DFT results

Q: What does RPBE//r2SCAN+rVV10 give for the reaction O-H* + ZnCl2 → O-ZnCl* + HCl (first ligand exchange) on hydroxylated (010) surface of β-Ga2O3 with terminal and bridging OH densities of 5.8 and 5.8 nm⁻², respectively (1.37 nm² cell) (remark: r2SCAN+rVV10 missed its lab check on barriers; a higher saddle may lie on the way; a lower path may exist; the saddle covers only a later part of the step)?
A: The activation energy relative to the initial point of the path is 1.03 eV, the apparent barrier referenced to separated reactants is 1.00 eV and the reverse reaction barrier relative to the adsorbed product state is 1.15 eV.

Q: What does ωB97X-D3(BJ) give for the product complex of the gas-phase ligand exchange Al(CH3CH(CH3)O)(CH3)2 + Si2H6 → AlH(CH3)2 + CH3CH(CH3)OSiH2SiH3 (singlet)?
A: The Al–O separation for the bond that undergoes scission in the reaction is 1.95 angstrom, the Mayer bond order for the aluminum–oxygen bond that undergoes cleavage in the reaction is 0.45, the Si–H separation for the bond that undergoes scission in the reaction is 2.43 angstrom, the Mayer bond order for the silicon–hydrogen bond that undergoes cleavage in the reaction is 0.11, the Al-H internuclear distance for the bond formed in going from reactants to products is 1.63 angstrom and the Al-H MBO (bond formed on reaction) is 0.77.

Q: What does transition-state theory on r2SCAN+rVV10 give for the reaction Cl* + H* → HCl(g) (recombinative desorption) at neighbouring atoms of two dimers in one row (Si-Cl and C-H) on otherwise H-saturated Si(001)(2×1) (2.36 nm² cell) (remark: this method missed its lab check on barriers; a higher saddle may lie on the way; a lower path may exist; other bonds change too; the products lie above the transition state; the saddle may be that of another motion; the surface rearranged as it relaxed)?
A: The common logarithm of the reaction rate constant over the barrier (s⁻¹) at T = 400 °C is -9.5, the common logarithm of the reaction rate constant over the barrier (s⁻¹) at T = 600 °C is -3.8, the common logarithm of the reaction rate constant over the barrier (s⁻¹) at T = 800 °C is -0.2 and the common logarithm of the reaction rate constant over the barrier (s⁻¹) at T = 1000 °C is 2.3.

Q: What does r2SCAN+rVV10 give for B_In in free-standing monolayer InSe?
A: The stable charge state at midgap Fermi level is 0.00 e.

Task: estimate the ωB97M-V//ωB97X-D3(BJ) result for the electron-induced fragmentation of a free Pt(OAc) molecule into a singly charged platinum cation, neutral OAc and 2 outgoing electrons (remark: not checked against measurements; includes a large, rough spin-orbit shift).
Answer: thermochemical threshold at 0 K 11.73 eV

Q: What does rev-vdW-DF2//r2SCAN+rVV10 give for aniline adsorbed on amorphous InGaZnO4 with 6.9 OH per nm² (1.16 nm² cell) (remark: not checked against measurements; one patch of a glass that a learned potential made; the slab has a lower form)?
A: The molecular E_ads, negative for exothermic adsorption is -0.99 eV.

Q: What does PBEsol on r2SCAN+rVV10 geometries give for a free-standing (100) film of 6 cation layers cut from polar orthorhombic (Pca21) Hf0.5Zr0.5O2 (polar axis c, Hf and Zr in alternate planes, 1×2 cell, bare, doped with 1 La for Hf and 1 interstitial H per 51 Å² cell, dopants in the middle layers) (remark: not checked against measurements; its sign can depend on which middle layer the dopants took)?
A: The Δ(ΔE_vac) on doping (higher minus lower vacuum-level face of the undoped film) is -0.18 eV.

Task: estimate the ωB97M-V/SMD//B3LYP-D4 with no outer waters result for the aqueous [BiCl2(H2O)6]⁺ ion (dodecahedral, singlet).
Answer: HOMO level -9.900 eV, E(LUMO) (may correspond to a diffuse state) 0.467 eV, solvation free energy (continuum model) -375.2 kJ/mol and μ about the COM 13.73 D

Task: estimate the r2SCAN+rVV10 result for HBr adsorbed on bare α-MoO3(010) (coverage 0.77 per nm², intact).
Answer: deformation energy of the surface 0.01 eV, deformation energy of the adsorbate 0.00 eV, interaction energy of the strained adsorbate and surface in the distortion/interaction analysis -0.20 eV, nonlocal dispersion contribution to the adsorption energy -0.13 eV, change in vibrational zero-point energy (ZPE) due to adsorption 0.02 eV and largest harmonic wavenumber of the adsorbed species 2619 1/cm

Task: estimate the r2SCAN+rVV10 + spin-orbit coupling result for a single Hf atom adsorbed on a suspended 2H-MoTe2 monolayer (remark: such values missed their lab check).
Answer: (+2/+1) charge transition level above the VBM -0.55 eV, (+2/+1) charge transition level below the CBM 1.59 eV and position of the +2/+1 defect transition level relative to E_vac -5.50 eV

Task: estimate the PBEsol ΔSCF on HSE06 geometries result for an O atom (bonded to 1 H at 0.98 Å, 1 Al at 2.01 Å and 1 In at 2.12 Å; bonded to the added H; 0.7 Å into the amorphous In3GaZn2O8 from the interface) at an O vacancy with added 2 H (charge +2; 2.0 Å into the amorphous In3GaZn2O8 from the interface) in a stack of non-crystalline Al2O3 layer over a non-crystalline In3GaZn2O8 underlayer (remark: atoms' shifts narrowly missed their lab check; one small model of the interface; includes a wider rearrangement of the stack; the passivant doesn't stay bonded at the defect).
Answer: O 1s binding energy shift with respect to the same atom without the defect 1.72 eV, initial-state O 1s binding energy shift relative to the same atom in the defect-free structure 1.32 eV and final-state relaxation contribution to the O 1s BE shift vs. the same atom with no defect 0.40 eV

Q: What does PBE0-D3(BJ) give for the gas-phase reaction GeMe3(NEt2) → GeMe2(NEt2) + Me?
A: The Ge-C bond length to the leaving ligand in the reactant is 1.957 angstrom, the total Mayer-Wiberg bond order to the leaving ligand is 0.87, the inverse compliance constant of the breaking bond is 246 N/m, the net charge on the dissociating ligand in the undissociated reactant from Bader analysis is -0.41 e and the electronic dissociation energy to unrelaxed fragments is 361 kJ/mol.

Task: estimate the scalar-relativistic CCSD(T) result for an isolated neutral Cl–Au atom pair (lowest electronic state found, relative to the separate atoms) (remark: not checked against measurements; less sure, as one determinant describes the pair poorly).
Answer: pair interaction energy at an interatomic distance of 0.7 Å 625.3 eV

Q: What does optB88-vdW//rev-vdW-DF2 give for the reaction 2 Al(CH3)2Cl(g) + 1/3 [CuI]3(g) → Cu(s) + Al(CH3)2I(g) + Al(CH3)Cl2(g) + CH3(g) (remark: this method missed its lab check, putting depositions too far uphill)?
A: The reaction energy (electronic) is 1.01 eV, the ΔG at 200 °C with each gas at 1 bar is 0.57 eV, the ΔG at 300 °C with each gas at 1 bar is 0.49 eV and the ΔG at 400 °C with each gas at 1 bar is 0.42 eV.

Task: estimate the ωB97M-V without VV10//ωB97X-D3(BJ) result for gaseous BMe2(SMe) (name: (methanethiolato)dimethylborane) (remark: not checked against measurements).
Answer: static electronic polarizability (α_xx + α_yy + α_zz)/3 11.2 Å³

Task: estimate the rev-vdW-DF2 result for Mo(CH2CHCHCH2)3 adsorbed on Mo(110) (remark: this method missed its lab check on binding energies; some starts fell apart, so it may be short-lived).
Answer: Gibbs free energy change on adsorption (harmonic) at 200 °C and 10 Pa -5.16 eV, Gibbs free energy change on adsorption (harmonic) at 300 °C and 10 Pa -4.85 eV and Gibbs free energy change on adsorption (harmonic) at 400 °C and 10 Pa -4.55 eV

Q: What does rev-vdW-DF2//r2SCAN+rVV10 give for Hf(MeCp)2Me(OMe) adsorbed on Si(100)-(2×1), with one OH and one H on each dimer, and every OH on the same side of the row (coverage 0.42 per nm², intact) (remark: not checked against measurements)?
A: The electronic adsorption energy ΔE_ads, exothermic negative is -0.85 eV.

Task: estimate the r2SCAN on r2SCAN+rVV10 geometries result for one NH3 molecule in densified a-SiO2 (at one cell's bottleneck, in a ring of 8 Si and 8 O atoms, centred 1.9 Å from the nearest atom of the undisturbed glass, closest contact H to O 1.99 Å) (remark: not checked against measurements; the glass is a bond-switching model).
Answer: permeation barrier (highest point on the lowest-barrier path through the glass, relative to the free gas) 1.07 eV and overall diffusion barrier along the optimal minimum-energy path (MEP) through the glass, referenced to the lowest-energy site 1.41 eV

Q: What does r2SCAN meta-GGA give for a freestanding 1.02 nm thick membrane with (100) surface orientation, made of Al3Sc [Pm-3m] (5 atomic layers, both faces Al-terminated, with 6 H atoms/nm² adsorbed in an ordered layer on the top face) (remark: this method missed its lab check on elements' work functions)?
A: The electron work function W, mean of the top and bottom sides is 4.23 eV.

Task: estimate the r2SCAN+rVV10 result for one H2O molecule in amorphous carbon-doped silicon oxide (SiCOH) with a methyl/Si molar ratio of one third (represented by Si30C10O55H30) (at one cell's bottleneck, centred 0.85 Å from the nearest atom of the undisturbed glass, closest contact H to O 1.95 Å, at the transition state) (remark: the glass is a bond-switching model; a lower path may be missing).
Answer: 7th highest harmonic eigenfrequency of the guest with the glass immobilised 150 1/cm and 8th highest harmonic eigenfrequency of the guest with the glass immobilised 100 1/cm

Task: estimate the LC-ωPBE-D3(BJ)/SMD//B3LYP-D4 result for the reaction H2O + SiCl(OH)3 → HCl + Si(OH)4 in aqueous solution (undissociated molecules at 1 mol/L in pure water, no explicit solvent) (remark: checked against only a few measurements).
Answer: Gibbs free energy change for the reaction at 25 °C -8.0 kJ/mol

Q: What does RPBE give for O in an interstitial position in Rh (in the lowest form on its migration path) (remark: the same calculation in PBEsol missed its lab check)?
A: The defect relaxation volume is 12.5 Å³.

Task: estimate the ωB97X-D3(BJ) result for gaseous GaH(OMe)2⁻ (doublet, anion of: hydridodimethoxogallium).
Answer: zero-point energy correction 2.394 eV

Task: estimate the r2SCAN+rVV10 result for undoped tetragonal Hf0.25Zr0.75O2 (P42/nmc) with charge-uncompensated vacancies on 1.56% of O sites (stress-free, one quasi-random Zr24Hf8O63 cell).
Answer: V per cation 33.36 Å³

Task: estimate the ωB97M-V//ωB97X-D3(BJ) result for the gas-phase dissociative ionization e⁻ + Mo(O)Me → MoMe⁺ + O + 2 e⁻ (remark: not checked against measurements; unsure, as CCSD(T) disagrees).
Answer: thermochemical threshold at 0 K 13.13 eV

Q: What does rev-vdW-DF2 give for Cu in place of one Al atom 5.8 Å below the Al-terminated RuAl(100) surface (remark: this method missed its lab check on pure metals)?
A: The substitution energy of Cu for Al relative to bulk Cu and bulk Al is 2.31 eV.

Q: What does PBE0-D3(BJ) give for the gas-phase reaction SiF4(py) → SiF4 + pyridine (py: pyridine)?
A: The Si-N bond length to the leaving ligand in the reactant is 2.096 angstrom, the total Mayer-Wiberg bond order to the leaving ligand is 0.37, the inverse compliance constant of the breaking bond is 59 N/m, the net charge on the dissociating ligand in the undissociated reactant from Bader analysis is 0.09 e and the electronic dissociation energy to unrelaxed fragments is 145 kJ/mol.

Q: What does ωB97M-V/C-PCM//B3LYP-D4 give for Si-O scission by HF2⁻(aq) in Si(OH)3-OHf(OH)3 (Hf silicate cluster) (3 further explicit waters, etchant at 1 mol/L, associative path) (remark: this method missed its lab check; the metal has fewer neighbors than in many solids, so may react far more easily than its film; the metal may hold too few waters; forms with a further bridge, which can be much lower, were left out)?
A: The ΔG‡ at 25 °C (maximum rise in G from the reactants or any prior minimum) is 47.7 kJ/mol and the log10 k (Eyring, per bond, k in s⁻¹, 25 °C, 1 M etchant) is 4.4.

Task: estimate the PBE0-D3(BJ)//ωB97X-D3(BJ) result for the gas-phase dissociative electron attachment e⁻ + Mg(OAc)2 → Mg(OAc)⁻ + OAc (remark: not checked against measurements).
Answer: thermochemical threshold at 0 K 4.39 eV

Q: What does r2SCAN on r2SCAN+rVV10 geometries give for a surface Hf atom (bonded to 6 O, and to F of the adsorbate; 1.1 Å below the adsorbate-free surface's top heavy atom) beside intact adsorbed hexafluoroacetylacetone (enol) on bare, unpassivated (-111) surface of the monoclinic polymorph of HfO2 (coverage 0.76 per nm²) (remark: at best metastable, as a reacted form is lower)?
A: The Hf Bader charge (ground state) is 2.64 e and the final-state partial charge on Hf from Bader analysis, including the charge of the core hole is 2.77 e.

Q: What does RPBE give for hcp Ru (10-11)[1-210] symmetric tilt grain boundary containing N (one solute atom per 0.66 nm²) (remark: only its sign in r2SCAN was checked against measurements)?
A: The free-surface minus interface segregation energy per solute atom (Rice-Wang, negative = embrittling), with the most stable site on either fracture surface is -2.21 eV.

Task: estimate the optB86b-vdW result for a stack of MoSe2, WSe2 and MoSe2 (bottom to top) in AbA BaB AbA stacking (sites lettered from the bottom, anions in capitals, strained to a common lattice) (remark: not checked against measurements).
Answer: computed energy band gap 1.05 eV